First-principles data

ZrVBr6 (zirconium vanadium bromide) (#162); PBEsol+DMFT; theoretical bandgap energy: 1.57 eV